Calculated properties

Sr2FeWO6 (space group Fm-3m); r2SCAN; ΔE_f: -2.69 eV/atom